CuNi [P4/mmm], 3 + 3 superlattice
functional: PBE
resistivity times mean free path, ρλ (mean over directions): 7.821 10⁻¹⁶ Ω m²
resistivity times mean free path, ρλ (in the basal plane): 7.052 10⁻¹⁶ Ω m²
resistivity times mean free path, ρλ (along c): 10.00 10⁻¹⁶ Ω m²